First-principles data

Sr2TiRuO6 (space group Fm-3m) was studied in r2SCAN+D3(BJ)-ATM, where its total magnetic moment per atom equals 0.20 μB per atom. Within DFT (PBEsol), Ba3PbV2O8 (space group Amm2) is found to have a total magnetic moment per atom of 0.11 μB per atom. Within BEEF-vdW, the (100) surface of TiMnSb (space group Pnma) (13.4 Å film) (remark: doubtful) is found to have a total magnetic moment per atom of 0.61 μB per atom. UPb2 (space group Cmmm) was studied in HLE17, where its total magnetic moment per atom equals 1.17 μB per atom. The (100) surface of UCu2Ge2 (space group I4/mmm) (4.0 Å film) was studied in PBEsol+SOC, where its total magnetic moment per atom equals 0.47 μB per atom. Ga2V2O7 (110) (space group C2/m) (4.9-Å-thick slab) was studied in HSE06 hybrid DFT, where its total magnetic moment per atom equals 0.18 μB per atom. Within HSE12s, TaNb4Fe (space group C2/m) is found to have a total magnetic moment per atom of 0.19 μB per atom. Within HSE06 hybrid DFT, RuCo4Ni3 (110) (space group Pmm2) (4.1-Å-thick slab) is found to have a total magnetic moment per atom of 1.57 μB per atom. A 2D sheet of CrPS3Te (space group C2/m) (layer count 2) was studied in r2SCAN meta-GGA, where its total magnetic moment per atom equals 0.50 μB per atom. TiNb5Co8Ag2 (space group P2/m) was studied in r2SCAN meta-GGA, where its total magnetic moment per atom equals 0.46 μB per atom. Within DFT (PBEsol), Tl2MnSiSe4 (100) (space group I-42m) (7.9-Å-thick slab) (remark: not the ground state) is found to have a total magnetic moment per atom of 0.62 μB per atom. FePd2Ni5 (100) (space group I4/mmm) (3.6-Å-thick slab) was studied in PBEsol+SOC, where its total magnetic moment per atom equals 0.89 μB per atom. Within HSE06 hybrid DFT, rhombohedral vanadium sesquioxide (10-11) (6.0-Å-thick slab) is found to have a total magnetic moment per atom of 0.80 μB per atom. Within HSE06 hybrid DFT, TaFe4Al3 (110) (space group P4/mmm) (8.3-Å-thick slab) is found to have a total magnetic moment per atom of 1.12 μB per atom. Within TASK, a thin film exposing the (101) face of CaCoSb2 (ca. 8 Å thick, in the ordered crystal's own setting) is found to have a total magnetic moment per atom of 0.33 μB per atom. Within HSEsol, rocksalt neodymium nitride (110) (3.5-Å-thick slab) is found to have a total magnetic moment per atom of 1.50 μB per atom. BaSrRu2Te2O12 (space group C2) was studied in DFT-LDA, where its total magnetic moment per atom equals 0.22 μB per atom. Within HSE06 hybrid DFT, SrVAlS4 (space group P4/nbm) is found to have a total magnetic moment per atom of 0.29 μB per atom. Within GAM, a (001) film of NiPt (about 8 Å thick, with Co for the outermost Ni) is found to have a total magnetic moment per atom of 0.92 μB per atom. Mn2Pd3Au6 (100) (space group C2/m) (8.6-Å-thick slab) was studied in DFT (PBEsol), where its total magnetic moment per atom equals 0.82 μB per atom. RbCrF6 (space group R-3) was studied in BLYP, where its total magnetic moment per atom equals 0.12 μB per atom. Fe7InC2 (space group Fm-3m) was studied in LAK, where its total magnetic moment per atom equals 1.91 μB per atom. TiVO4 (100) (space group Pmma) (3.8-Å-thick slab) was studied in r2SCAN meta-GGA, where its total magnetic moment per atom equals 0.17 μB per atom. NiCu5 (10-10) (space group P-3m1) (4.3-Å-thick slab) was studied in HISS, where its total magnetic moment per atom equals 0.17 μB per atom. ordered CoGa0.8Al0.2 (101) (space group P4/mmm) (11.1-Å-thick slab) was studied in HSE06 hybrid DFT, where its total magnetic moment per atom equals 0.54 μB per atom. EuCoRuSi2 (space group I-4m2) was studied in v2-sregTM, where its total magnetic moment per atom equals 1.35 μB per atom. Ca2CoTeO6 (010) (space group P2_1/c) (8.4-Å-thick slab) was studied in r2SCAN meta-GGA, where its total magnetic moment per atom equals 0.37 μB per atom. Co2Ni3 (space group C2/m) was studied in HSE06 hybrid DFT (remark: doubtful: the cell isn't fully relaxed), where its total magnetic moment per atom equals 1.30 μB per atom. Within HSE12, Mn4Co3Ni (100) (space group I4/mmm) (6.0-Å-thick slab) is found to have a total magnetic moment per atom of 2.76 μB per atom. The (110) surface of Mn3Co (space group Fm-3m) (7.9 Å film) was studied in vdW-DF-cx, where its total magnetic moment per atom equals 3.11 μB per atom. Within r2SCAN meta-GGA, manganese monogermanide (10-11) (space group P6/mmm) (10.8-Å-thick slab) is found to have a total magnetic moment per atom of 1.46 μB per atom. The (110) surface of UAs (space group Pm-3m) (9.8 Å film) was studied in HSE06 hybrid DFT, where its total magnetic moment per atom equals 1.48 μB per atom.